Within PBEsol, SiSn (Cm) (-3% uniaxial strain along [010]) is found to have a longest Si bond length in the first coordination shell of 2.600 Å and an average Poisson strain of 0.787 %. Ti4AlSi3 (Pm) (-2.4% isotropic strain within the (010) plane) was studied in r²SCAN, where its longest Si bond length in the first coordination shell equals 2.729 Å and its perpendicular strain ε⊥ along the (010) normal equals 1.810 %. Within r²SCAN, kyanite (Al2SiO5) (P-1) (+1.5% uniaxial strain along [001]) is found to have a longest Si bond length in the first coordination shell of 1.651 Å and an average Poisson strain of -0.342 %. Within r²SCAN, SnGeSi2O8 (C2) (+0.8% uniaxial strain along [100]) is found to have a longest Si bond length in the first coordination shell of 1.627 Å. ZrTaSiGe (Pmm2) (at 8 GPa) was studied in PBE, where its longest Si bond length in the first coordination shell equals 3.110 Å and its ΔV/V0 equals -5.399 %. Al2GeSiO7 (Cm) (+0.5% isotropic strain within the (001) plane) was studied in PBE, where its longest Si bond length in the first coordination shell equals 1.703 Å and its perpendicular strain ε⊥ along the (001) normal equals -0.385 %. ordered Sn0.25Si0.75O2 (Immm) (-1.5% isotropic strain within the (010) plane) was studied in PBEsol, where its longest Si bond length in the first coordination shell equals 1.927 Å. MnP-type palladium monosilicide (Pnma) was studied in PBE, where its longest Si bond length in the first coordination shell equals 2.776 Å. CSi2 (C2/m) (-0.8% isotropic strain within the (100) plane) was studied in PBE, where its longest Si bond length in the first coordination shell equals 1.943 Å and its perpendicular strain ε⊥ along the (100) normal equals 0.501 %. Within PBEsol, NbTi3Si8 (Pmm2) (uniaxially strained by +2% along [100]) is found to have a longest Si bond length in the first coordination shell of 3.076 Å and an average Poisson strain of -0.541 %. ScInSi2O7 (C2) (+2% isotropic strain within the (010) plane) was studied in PBEsol, where its longest Si bond length in the first coordination shell equals 1.653 Å and its perpendicular strain ε⊥ along the (010) normal equals -2.131 %. Within r²SCAN, ordered Si0.5Ge0.5 (Pmna) (-2% isotropic strain within the (001) plane) is found to have a longest Si bond length in the first coordination shell of 2.382 Å and a perpendicular strain ε⊥ along the (001) normal of 1.426 %.